Simulation summary

Formula & Symmetry & Method & Remark & Result \\
\hline
triclinic Ag$_{3}$FeF$_{8}$ & P1 & r2SCAN+U & - & C$_{45}$ -1.3 GPa; C$_{46}$ 2.0 GPa; C$_{56}$ 0.0 GPa \\
orthorhombic LiNbO$_{3}$ (lithium metaniobate) & Pnma & r2SCAN & - & C$_{11}$ 223 GPa; C$_{12}$ 32.6 GPa; C$_{13}$ 68.4 GPa; C$_{22}$ 350 GPa; C$_{23}$ 15.8 GPa; C$_{33}$ 242 GPa \\
Cu2 Dy1 Si2 & I4/mmm & r2SCAN & - & C$_{11}$ 228 GPa; C$_{12}$ 58.8 GPa; C$_{13}$ 88.2 GPa; C$_{33}$ 220 GPa; C$_{44}$ 96.4 GPa; C$_{66}$ 69.8 GPa \\
trigonal ordered Cd$_{0.5}$Zn$_{0.5}$Se$_{0.5}$S$_{0.5}$ & P3m1 & r2SCAN & - & C$_{11}$ 90.7 GPa; C$_{12}$ 48.5 GPa; C$_{13}$ 41.6 GPa; C$_{33}$ 114 GPa; C$_{44}$ 17.7 GPa; C$_{14}$ -1.2 GPa \\
BaY2O4 & Pnma & r2SCAN & - & C$_{11}$ 191 GPa; C$_{12}$ 70.6 GPa; C$_{13}$ 79.4 GPa; C$_{22}$ 262 GPa; C$_{23}$ 86.1 GPa; C$_{33}$ 205 GPa \\
orthorhombic LaMg$_{2}$Ga & Cmcm & r2SCAN & - & C$_{44}$ 22.7 GPa; C$_{55}$ 55.2 GPa; C$_{66}$ 37.8 GPa \\
Mg2Au4GaSn & R-3m & r2SCAN & elastically unstable & C$_{11}$ 125 GPa; C$_{12}$ 82.1 GPa; C$_{13}$ 76.6 GPa; C$_{33}$ 98.6 GPa; C$_{44}$ 4.2 GPa; C$_{14}$ -13.3 GPa \\
orthorhombic Pd$_{3}$Ga$_{2}$Al$_{8}$ & Cmmm & r2SCAN & - & C$_{11}$ 166 GPa; C$_{12}$ 87.5 GPa; C$_{13}$ 69.4 GPa; C$_{22}$ 115 GPa; C$_{23}$ 97.0 GPa; C$_{33}$ 155 GPa \\
orthorhombic BaTeS$_{2}$ & Imm2 & r2SCAN+rVV10 & - & C$_{44}$ 20.6 GPa; C$_{55}$ 18.9 GPa; C$_{66}$ 8.7 GPa \\
orthorhombic Ba$_{2}$Rh$_{2}$Ir$_{3}$B$_{4}$ & Fmmm & r2SCAN & - & C$_{11}$ 363 GPa; C$_{12}$ 98.4 GPa; C$_{13}$ 96.4 GPa; C$_{22}$ 243 GPa; C$_{23}$ 121 GPa; C$_{33}$ 352 GPa \\
hexagonal ordered W$_{0.5}$Mo$_{0.5}$S$_{2}$ & P$\bar{6}$m2 & r2SCAN+rVV10 & - & C$_{11}$ 244 GPa; C$_{12}$ 60.1 GPa; C$_{13}$ 10.2 GPa; C$_{33}$ 49.3 GPa; C$_{44}$ 15.6 GPa \\
orthorhombic V$_{3}$AlB$_{4}$ & Pmmm & r2SCAN & - & C$_{11}$ 564 GPa; C$_{12}$ 107 GPa; C$_{13}$ 101 GPa; C$_{22}$ 429 GPa; C$_{23}$ 129 GPa; C$_{33}$ 438 GPa \\
tetragonal Ti$_{5}$Mn$_{4}$Ru & P4/mmm & r2SCAN & - & C$_{11}$ 200 GPa; C$_{12}$ 29.9 GPa; C$_{13}$ 29.5 GPa; C$_{33}$ 190 GPa; C$_{44}$ 60.5 GPa; C$_{66}$ 67.2 GPa \\
LaAu2(SO4)4 & C2/m & r2SCAN & - & C$_{44}$ 28.8 GPa; C$_{55}$ 22.6 GPa; C$_{66}$ 20.9 GPa; C$_{15}$ 14.9 GPa; C$_{25}$ 15.2 GPa; C$_{35}$ 17.3 GPa \\
tetragonal BaPdZn$_{6}$ & P4/mmm & r2SCAN & elastically unstable & C$_{11}$ 101 GPa; C$_{12}$ 28.0 GPa; C$_{13}$ 51.3 GPa; C$_{33}$ 78.5 GPa; C$_{44}$ -9.2 GPa; C$_{66}$ 2.2 GPa \\
monoclinic YAuO$_{3}$ & P2$_{1}$/m & r2SCAN & - & C$_{11}$ 191 GPa; C$_{12}$ 78.0 GPa; C$_{13}$ 95.9 GPa; C$_{22}$ 299 GPa; C$_{23}$ 90.6 GPa; C$_{33}$ 302 GPa \\